clean W(110), reaction HfCp(NMe2)3 → C11H22HfN3* + H* (by C-H scission; HfCp(NMe2)3 = (cyclopentadienyl)tris(dimethylamido)hafnium) at a full inhibitor layer of ethanethiol (bound by EtSH → C2H5S* + ½ H2; 6.1 per nm²), less one molecule per cell,, 1.48 nm² supercell; r²SCAN+rVV10 (remark: not checked against measurements); transition-state energy (relative to the separated reactants): 0.28 eV; activation barrier (from the adsorbed state): 0.89 eV; shift of the transition-state energy by the inhibitor (inhibited less uninhibited surface, each at its best site): 3.49 eV
amorphous Ta2O5 with 4.7 OH per 100 Å² of surface, reaction [C6H6N]* + MoCl5 → Cl* + [C6H6N]MoCl4* at a full inhibitor layer of aniline (bound by aniline + OH* → C6H6N* + H2O; 3.9 per nm²), 1.27 nm² supercell; optB88-vdW//r²SCAN+rVV10 (remark: not checked against measurements; from a constrained structure, not a true saddle; one patch of a glass that a learned potential made; the slab has a lower form; the top may be a constrained point on the way into the layer); transition-state energy (relative to the separated reactants): -0.33 eV
amorphous Al2O3 with 7.2 OH per nm², reaction SiH3(nBu) → SiH2(nBu)* + H* (SiH3(nBu) = butylsilane), 1.11 nm² cell; optB88-vdW//r²SCAN+rVV10 (remark: r2SCAN+rVV10 missed its lab check on barriers; one patch of a glass that a learned potential made; the slab has a lower form); transition-state energy (relative to the separated reactants): 0.06 eV
bare Ru(0001), reaction HfCpCl3 → C5H4Cl3Hf* + H* (by C-H scission; HfCpCl3 = trichloro(cyclopentadienyl)hafnium) at a full inhibitor layer of aniline (bound by aniline → C6H6N* + ½ H2; 1.9 per nm²), 1.57 nm² cell; optB88-vdW//r²SCAN+rVV10 (remark: not checked against measurements); transition-state energy (relative to the separated reactants): -0.91 eV; activation barrier (from the adsorbed state): 1.26 eV; shift of the transition-state energy by the inhibitor (inhibited less uninhibited surface, each at its best site): 0.81 eV; reaction energy (from the separated reactants to the adsorbed products): -1.38 eV
hydroxylated m-ZrO2(-111), bridging OH coverage 4.5 nm⁻², reaction MoCl5 → MoCl4* + Cl* at a full inhibitor layer of bis(dimethylamino)dimethylsilane (bound by SiMe2(NMe2)2 + H* → SiC4H12N* + C2H7N; 2.3 per nm²), less one molecule per cell,, 1.33 nm² supercell; rev-vdW-DF2//r²SCAN+rVV10 (remark: not checked against measurements; from a constrained structure, not a true saddle); transition-state energy (relative to the separated reactants): -2.30 eV; activation barrier (from the adsorbed state): 0.78 eV; shift of the transition-state energy by the inhibitor (inhibited less uninhibited surface, each at its best site): 0.18 eV
P2O5-SiO2 glass with an atomic ratio Si:P of 8:1 (model composition Si32P4O74), reaction P=O + HF → P(F)-OH of one molecule with one P=O bond, average of 3 typical bonds; r²SCAN on r²SCAN+rVV10 geometries (remark: barely checked against measurements; the glass is a bond-switching model; probably about 0.2 eV too low, to judge by coupled cluster on molecules); transition-state energy (relative to the free gas and the empty glass): 0.66 eV; activation barrier (from the molecule's lowest state beside the bond): 1.24 eV
bare Pt(111), reaction Ru(chd)(CO)3 → Ru(chd)(CO)2* + CO* (Ru(chd)(CO)3 = tricarbonyl(1,3-cyclohexadiene)ruthenium), 1.07 nm² cell; RPBE//r²SCAN+rVV10 (remark: r2SCAN+rVV10 missed its lab check on barriers; a lower path may exist; its electronic state is in doubt); transition-state energy (relative to the separated reactants): -0.34 eV
amorphous SiO2 with 4.1 OH per 100 Å² of surface, reaction O-H* + HfCpCl3 → O-HfCl3* + CpH (HfCpCl3 = trichloro(cyclopentadienyl)hafnium) at a full inhibitor layer of bis(dimethylamino)dimethylsilane (bound by SiMe2(NMe2)2 + H* → SiC4H12N* + C2H7N; 2.1 per nm²), 1.45 nm² supercell; ωB97M-V//r²SCAN+rVV10 (remark: not checked against measurements; an unconfirmed saddle; one patch of a glass that a learned potential made; the slab has a lower form); transition-state energy (relative to the separated reactants): 1.21 eV; activation barrier (from the adsorbed state): 2.08 eV; shift of the transition-state energy by the inhibitor (inhibited less uninhibited surface, each at its best site): 1.09 eV
clean Co(0001), reaction Mo(C6H6)2 → Mo(C6H6)* + C6H6*, 0.84 nm² supercell; optB88-vdW//r²SCAN+rVV10 (remark: r2SCAN+rVV10 missed its lab check on barriers; a higher saddle may lie on the way; a structure isn't fully relaxed; crowded by its periodic images; the saddle covers only part of the step); transition-state energy (relative to the separated reactants): -1.19 eV
clean Cu(111), reaction Hf(NMe2)4 → Hf(NMe2)3* + NMe2* (Hf(NMe2)4 = tetrakis(dimethylamido)hafnium) at a full inhibitor layer of 1-octanethiol (bound by OctSH → C8H17S* + ½ H2; 6.1 per nm²), less one molecule per cell,, 1.48 nm² supercell; rev-vdW-DF2//r²SCAN+rVV10 (remark: not checked against measurements; a surface atom is drawn up, over an unknown barrier; from a constrained structure, not a true saddle; the inhibitors move aside, over an unknown barrier); transition-state energy (relative to the separated reactants): 6.68 eV; activation barrier (from the adsorbed state): 7.21 eV
amorphous HfO2 with 6.7 OH per 100 Å² of surface, reaction O-H* + Ru(tmm)(CO)3 → O-Ru(CO)3(tmm·H)* (Ru(tmm)(CO)3 = tricarbonyl(trimethylenemethane)ruthenium) at a full inhibitor layer of (dimethylamino)trimethylsilane (bound by SiMe3(NMe2) + H* → SiC3H9* + C2H7N; 2.5 per nm²), 1.19 nm² supercell; rev-vdW-DF2//r²SCAN+rVV10 (remark: not checked against measurements; from a constrained structure, not a true saddle; one patch of a glass that a learned potential made); transition-state energy (relative to the separated reactants): 1.74 eV; activation barrier (from the adsorbed state): 2.31 eV; shift of the transition-state energy by the inhibitor (inhibited less uninhibited surface, each at its best site): 1.21 eV
native cobalt oxide, modelled as wurtzite CoO(0001) with 5.7 bridging OH/nm², reaction MoCl5 → MoCl4* + Cl*, 1.40 nm² supercell; HSE06-D3(BJ)//r²SCAN+rVV10 (remark: r2SCAN+rVV10 missed its lab check on barriers; a higher saddle may lie on the way; a lower path may exist; other bonds change too); transition-state energy (relative to the separated reactants): -4.23 eV
TiN(111), with a full layer of O in the places of the next N, and H on one O in three, carrying the product of O-H* + MoO2Cl2 → O-MoO2Cl* + HCl, reaction MoO2Cl* + H2 → MoHO2* + HCl, 0.93 nm² cell; r²SCAN+rVV10 (remark: not checked against measurements; a structure isn't fully relaxed); transition-state energy (relative to the separated reactants): 1.60 eV; reaction energy (from the separated reactants to the adsorbed products): 1.13 eV; desorption energy of the gaseous product: 0.27 eV
amorphous WO3 with 4.1 OH per nm² (a model of tungsten's native oxide), reaction O-H* + MoCl5 → O-MoCl4* + HCl at a full inhibitor layer of butylphosphonic acid (bound by BuPO3H2 + OH* → PC4H10O3* + H2O; 1.4 per nm²), less one molecule per cell,, 1.46 nm² cell; HSE06-D3(BJ)//r²SCAN+rVV10 (remark: not checked against measurements; one patch of a glass that a learned potential made); transition-state energy (relative to the separated reactants): -0.46 eV; activation barrier (from the adsorbed state): 0.86 eV; shift of the transition-state energy by the inhibitor (inhibited less uninhibited surface, each at its best site): -0.21 eV; reaction energy (from the separated reactants to the adsorbed products): -1.27 eV; reaction energy (from the separated reactants to the separated products): -0.89 eV
H-covered Si(001)-2×1 with unrebonded SB steps, reaction SiH3(g) + H* → SiH4(g) (abstraction by a radical) at a surface Si atom at a step's edge, 4.73 nm² cell; RPBE//r²SCAN+rVV10 (remark: r2SCAN+rVV10 missed its lab check on barriers; a barrierless path may exist); transition-state energy (relative to the separated reactants): 0.20 eV; reverse barrier (from the adsorbed products): 0.56 eV
β-Si3N4(0001) with 6.0 OH and 6.0 NH per nm², reaction O-H* + Ru(EtCp)2 → O-Ru(EtCp)* + EtCpH (Ru(EtCp)2 = bis(ethylcyclopentadienyl)ruthenium) at a full inhibitor layer of bis(dimethylamino)dimethylsilane (bound by SiMe2(NMe2)2 + H* → SiC4H12N* + C2H7N; 2.0 per nm²), less one molecule per cell,, 1.50 nm² cell; r²SCAN+rVV10 (remark: not checked against measurements; from a constrained structure, not a true saddle; the slab has a lower form); transition-state energy (relative to the separated reactants): 0.31 eV; activation barrier (from the adsorbed state): 1.46 eV; shift of the transition-state energy by the inhibitor (inhibited less uninhibited surface, each at its best site): -0.54 eV